Crystal & Space group & Theory & Interband ε$_2$ at 0.5 eV & Interband ε$_2$ at 0.75 eV & Interband ε$_2$ at 1 eV & Interband ε$_2$ at 1.25 eV & Interband ε$_2$ at 1.5 eV & Interband ε$_2$ at 2 eV \\
\hline
ZrPdAu & I4mm & DFT-r2SCAN & 0.06 & 2.3 & 11 & 18 & 11 & 15 \\
trigonal CaMgZn$_2$Ga$_2$ & P$\bar{3}$m1 & DFT-r2SCAN & 51 & 29 & 23 & 27 & 20 & 26 \\